First-principles data

Formula	Space group	Case	Functional	Remark	Result
monoclinic HfO2	P21/c	Mo_Hf center, charge +1, spin 1/2, about C1 symmetry, nucleus: Mo with 7 O at 1.89 to 2.26 Å, part of the defect and with the most spin	r2SCAN on HSE06 geometries	transition-metal guests' couplings missed their lab check; the orbital term is left out, and may be large	isotropic ⁹⁵Mo hyperfine coupling a 81.9 MHz; axial ⁹⁵Mo hyperfine coupling b (A∥ = a + 2b) -33.2 MHz
polar orthorhombic ZrO2 with Si substituting for 6.25% of the cations	-	(001) film, equibiaxial strain -2%, one SQS realization, cell contents Zr30Si2O64	DFT-r2SCAN	not checked against measurements	lattice parameter a 5.222 angstrom; b-axis lattice constant 4.958 angstrom; lattice constant c 5.137 angstrom
CH2NH adsorbed on the Si-terminated CoSi2(111) surface	-	-	rev-vdW-DF2	-	shortest adsorbate-to-substrate C–Si bond distance 1.98 angstrom; shortest adsorbate-to-substrate N–Si bond distance 1.83 angstrom; shortest adsorbate-to-substrate N–Co bond distance 2.02 angstrom; C–H bond length in the adsorbate 1.10 angstrom; C–N bond length in the adsorbate 1.49 angstrom; N–H bond length in the adsorbate 1.03 angstrom
gas-phase reaction GeCl3(OSiH3) → GeCl2(OSiH3) + Cl	-	-	a collision-limit estimate on CCSD(T)//PBE0-D3(BJ)	not checked against measurements	log10 of an upper bound on the high-pressure rate constant in s⁻¹ at 200 °C -25.2; log10 of an upper bound on the high-pressure rate constant in s⁻¹ at 300 °C -17.9; log10 of an upper bound on the high-pressure rate constant in s⁻¹ at 400 °C -12.7
low-cristobalite SiO2 (101) facet terminated by single silanols at 4.9/nm²	-	C atom (in C8H19MoN2; bonded to N and 3 C; one of 2 alike) of the adsorbed product of the step O-Mo(NtBu)2(NMe2)* → O-MoH(NtBu)2* + MeN=CH2 (earlier: Mo(NtBu)2(NMe2)2 binds at O-H and loses NMe2 as HNMe2), surface coverage 0.61 nm⁻²	PBEsol ΔSCF on r2SCAN+rVV10 geometries	not checked against measurements; the product may have lower forms	core-level C 1s binding-energy shift (relative to C bonded to N and 3 C in gaseous Mo(NtBu)2(NMe2)2) 0.15 eV
the gas-phase reaction MoO2Br2 + Si(NH2)(OSiH3)3 → MoO2(NH2)Br + SiBr(OSiH3)3	-	second reactant: a molecular model of an amino group on oxide; surface modeled: silicon oxynitride	transition-state theory with Eckart tunneling on PW6B95-D3(BJ)//ωB97X-D3(BJ)	not checked against measurements; another of the model's groups binds in the highest saddle, which may lie too low	log₁₀[k_∞(100 °C)/(cm³ molec⁻¹ s⁻¹)] -21.1; log₁₀[k_∞(200 °C)/(cm³ molec⁻¹ s⁻¹)] -20.6; log₁₀[k_∞(300 °C)/(cm³ molec⁻¹ s⁻¹)] -20.1; log₁₀[k_∞(400 °C)/(cm³ molec⁻¹ s⁻¹)] -19.8
surface reaction RuO3_ads → RuO2_ads + O_ads on Ru(0001) with 3.9 × 10¹⁴ cm⁻² of preadsorbed C	-	periodic surface cell of 1.02 square nanometres	r2SCAN+rVV10//rev-vdW-DF2	the same calculation in rev-vdW-DF2 missed its lab check on clean surfaces' barriers; the layer rearranges into a higher form than its reference, and a lower one may exist; the search may have missed a lower arrangement of the layer	reverse barrier height, E_b,rev, from products at infinite separation on the surface 0.85 eV
single gas-phase pair of neutral P and Ti atoms	-	lowest-energy state found, with respect to the isolated atoms	scalar-relativistic r2SCAN	not checked against measurements	E_int at R = 0.45 Å 981.8 eV; E_int at R = 0.5 Å 734.3 eV; E_int at R = 0.6 Å 441.5 eV; E_int at R = 0.7 Å 284.5 eV
rutile SnO2	P42/mnm	Al on Sn's site, charge -1, no free-carrier scattering, 1e20 defects/cm³	PBEsol (partly with r2SCAN force constants) + T-matrix and Boltzmann transport	the same calculation in r2SCAN missed its lab check on dopants that give free carriers; the defect's scattering is probably a little low	mean defect-induced phonon scattering rate at 1.5 THz 1.1 ns⁻¹; mean defect-induced phonon scattering rate at 2 THz 3.4 ns⁻¹; mean defect-induced phonon scattering rate at 3 THz 22 ns⁻¹; mean defect-induced phonon scattering rate at 4 THz 42 ns⁻¹; mean defect-induced phonon scattering rate at 6 THz 69 ns⁻¹; mean defect-induced phonon scattering rate at 8 THz 110 ns⁻¹
Al4Ca	I4/mmm	-	DFT-HSE06	not checked against measurements	G/A (ballistic) across (001) 0.243 ×10¹⁵ S/m²; G/A (ballistic) across (100) 0.451 ×10¹⁵ S/m²; G/A (ballistic) across (110) 0.453 ×10¹⁵ S/m²; G/A (ballistic) across (101) 0.429 ×10¹⁵ S/m²; G/A (ballistic) across (111) 0.441 ×10¹⁵ S/m²; ballistic conductance per area, mean over all planes 0.389 ×10¹⁵ S/m²
e + InCl(OH2) → Cl + In(OH2)+ + 2e (dissociative ionization, gas phase)	-	-	r2SCAN-D4//ωB97X-D3(BJ)	not checked against measurements	thermochemical reaction threshold ΔE(0 K) 9.81 eV
gas-phase dissociative ionization e⁻ + MoMeF3 → MoMeF2⁺ + F + 2 e⁻	-	-	ωB97M-V//ωB97X-D3(BJ)	not checked against measurements	thermochemical reaction threshold ΔE(0 K) 13.54 eV
interstitial hydrogen in a monoclinic HfO2(010) stack between Pt(111) electrodes	-	3.8 Å into the electrode, measured from interface 1, 9.4×10¹³/cm²	DFT-HSE06	one site in one model; only metastable here; run without spin	charge state of the H atom by Bader charge partitioning 0.00 e
B-Ta2O5	-	Y_Ta center	DFT-HSE06	a charge may not be stable	emission FWHM at 300 K for electron capture in charge state -1 0.79 eV
Al(EtCp)(CH3)2 adsorbed on Al-terminated RuAl(100)	-	-	optB88-vdW//rev-vdW-DF2	the same calculation in rev-vdW-DF2 missed its lab check	adsorption energy ΔE_ads (exothermic negative) -1.83 eV; formation energy referenced to solid Al and gas-phase CH4 and H2 6.16 eV
short-circuited LaNiO3(001)/wurtzite AlN(0001)/LaNiO3(001) capacitor with NiO2-terminated electrodes	-	8 cation planes thick, cubic perovskite LaNiO3 strained to fit the film, single domain	RPBE on r2SCAN+rVV10 geometries	the same calculation in HSE06 missed its lab check; an electrode reconstructed; an interface reacted; sensitive to spin	E_C − E_F at the interface that the polarisation points away from 2.86 eV; n-type SBH (polarization into the interface) 3.02 eV; hole Schottky barrier height with polarization pointing away from the interface 1.48 eV; E_F − E_V at the interface that the polarisation points towards 1.33 eV
gaseous Mo(CO)(NH3)⁻	-	quartet, anion of: ammine(carbonyl)molybdenum	ωB97M-V//ωB97X-D3(BJ)	spin-contaminated	relative electronic energy of the sextet (quartet = 0) 0.43 eV
amorphous Al2O3 with an OH density of 7.2 per nm², holding the product of O-H* + MoOCl4 → O-MoOCl3* + HCl	-	reaction MoOCl3* + H2 → MoHOCl2* + HCl, 1.11 nm² periodic slab model	r2SCAN+rVV10	one patch of a glass that a learned potential made; the slab has a lower form	d_TS(H–Cl) of the bond formed in the reaction 2.04 angstrom; d_TS(Mo–H) of the bond formed in the reaction 2.10 angstrom; transition-state distance of the cleaved H-H bond 0.80 angstrom; d_TS(Mo–Cl) of the bond cleaved in the reaction 3.75 angstrom; lower bound on ν_imag of the transition state 230 1/cm; ZPE correction to the transition-state energy, relative to the separated reactants 0.13 eV
gaseous HfCpMe⁺	-	doublet, cation of: (cyclopentadienyl)(methyl)hafnium	ωB97X-D3(BJ)	-	shortest Hf–C bond length (central atom to ligand) 2.156 angstrom; longest Hf–C distance from the central atom to a ligand 2.468 angstrom; angle between the Hf–C bond and the Hf–Cp centroid vector 114 deg
loss of one H atom from adsorbed CHCHCHCH(CH)O to the Mo(111) surface, leaving CHCHCHCH(C)O* and H*	-	-	r2SCAN+rVV10//rev-vdW-DF2	the same calculation in rev-vdW-DF2 missed its lab check	barrier height from the adsorbed reactant to the transition state 0.23 eV
amorphous WO3 with 4.1 OH per nm² (a model of tungsten's native oxide)	-	reaction O-H* + Hf(MeCp)2Me(OMe) → O-Hf(MeCp)2Me* + MeOH (Hf(MeCp)2Me(OMe) = methoxo(methyl)bis(methylcyclopentadienyl)hafnium), 1.46 nm² cell, gas at 10 Pa	transition-state theory on optB88-vdW//r2SCAN+rVV10	r2SCAN+rVV10 missed its lab check on sticking probabilities; an upper limit; no saddle was found; one patch of a glass that a learned potential made	log10 of the net rate per site in s⁻¹ at 150 °C, ignoring competing reactions 4.1; log10 of the net rate per site in s⁻¹ at 250 °C, ignoring competing reactions 4.1; log10 of the net rate per site in s⁻¹ at 350 °C, ignoring competing reactions 4.0; log10 of the net rate per site in s⁻¹ at 450 °C, ignoring competing reactions 4.0
InGaZnO4	P2/m	Hg_Ga center, cation-ordered cell, M = 0 μB at charge +1, M = 1 μB at charge 0	DD-r2SCAN	a lower electronic state was found; such barriers missed their lab check, and real ones can be far lower	classical barrier to electron trapping by the defect in charge state +1, from configuration-coordinate curves 1.52 eV; Marcus barrier for electron capture in charge state +1 1.90 eV; classical hole capture barrier at charge 0 from the configuration coordinate diagram 0.00 eV; Marcus hole-capture barrier, q = 0 0.00 eV
reaction HfNBr* + H* → HfN* + HBr* on Hf/N-terminated HfN(100)	-	-	harmonic transition-state theory on optB88-vdW//rev-vdW-DF2	the same calculation in rev-vdW-DF2 missed its lab check on barriers; the program warned about an electronic state; freeing the products takes more than this barrier; only an estimate, as no saddle converged; a reactant or product has no intact minimum	log10(k_f/s⁻¹) at 200 °C, per site at unit coverages -20.9; log10(k_f/s⁻¹) at 300 °C, per site at unit coverages -14.8; log10(k_f/s⁻¹) at 400 °C, per site at unit coverages -10.6
anatase TiO2 with 1 Mg for Ti and 1 interstitial Mg in 8 formula units	-	lowest arrangement found, stress-free, space group P1, the ideal anatase cell's axes a ≤ b	DFT-PBEsol	not checked against measurements; includes local shifts around the defects	average polar displacement of Ti along a 0.025 angstrom; average polar displacement of Ti along b 0.014 angstrom; c component of the average Ti polar displacement 0.011 angstrom